Calculated properties

Q: What does HISS give for the (100) facet of B$_{5}$As$_{3}$Sb$_{2}$ (C2, monoclinic) (15.7 Å film)?
A: The ionization energy is 5.96 eV.

Task: estimate the PBEsol result for the (100) facet of K$_{2}$CdSbH (P2$_{1}$/m, monoclinic) (14.1 Å film).
Answer: ionization energy 2.04 eV

Task: estimate the HSE06 result for the (101) facet of Ga$_{2}$Te$_{5}$ (I4/m, tetragonal) (15.4 Å film).
Answer: ionization energy 5.58 eV

Task: estimate the HISS+SOC result for the (100) facet of HgSe (Pmmn, orthorhombic) (8.7 Å film).
Answer: ionization energy 6.17 eV
Measurements on HgSe (F-43m) find an ionisation energy of 5.8 eV (photoelectric threshold).

Q: What does HSE12s give for the (010) surface of MgCd4Se5 (Cm) (4.3 Å film)?
A: The ionization energy is 6.51 eV.

Q: What does r²SCAN give for the (010) facet of KCaBrI$_{2}$ (P2$_{1}$/m, monoclinic) (9.1 Å film)?
A: The ionization energy is 6.36 eV.

Task: estimate the PBEsol result for the (010) facet of SiGe (Fmmm, orthorhombic) (14.3 Å film, hydrogen-capped).
Answer: ionization energy 4.30 eV

Task: estimate the HSE06 result for the (001) facet of LaAuS$_{2}$ (Pmma, orthorhombic) (5.8 Å film).
Answer: ionization energy 4.83 eV

Task: estimate the PBEsol result for the (110) facet of Pb$_{7}$S$_{2}$Se$_{2}$Te$_{3}$ (P$\bar{1}$, triclinic) (8.5 Å film).
Answer: ionization energy 4.74 eV

Task: estimate the TASK result for a Sb dopant on a Bi site (SbBi) (site 1 of 2) in a sheet of SnGeBi$_{4}$Te$_{8}$ (25% Sb).
Answer: ionization energy 4.97 eV

Q: What does PBEsol give for the (010) facet of BeCdHgTe$_{3}$ (Cm, monoclinic) (10.9 Å film)?
A: The ionization energy is 5.11 eV.

Task: estimate the r²SCAN result for the (100) facet of CdZn$_{2}$O$_{3}$ (I$\bar{4}$m2, tetragonal) (6.6 Å film).
Answer: ionization energy 5.82 eV

Task: estimate the HSE12s result for a sheet of Sc2CF2 (P-3m1) (4 layers).
Answer: ionization energy 5.30 eV

Q: What does r²SCAN+D4 give for the (100) facet of In$_{2}$AlPSb$_{2}$ (I$\bar{4}$m2, tetragonal) (8.8 Å film)?
A: The ionization energy is 4.90 eV.

Q: What does r²SCAN give for the (100) facet of ramsdellite TiO$_{2}$ (18.8 Å film)?
A: The ionization energy is 8.28 eV.
In the lab, TiO2 (anatase, I41/amd) shows an ionisation energy of 7.3 eV (valence band maximum relative to vacuum).

Task: estimate the PBEsol result for the (010) facet of MgSe$_{2}$ (C2/m, monoclinic) (8.9 Å film).
Answer: ionization energy 4.94 eV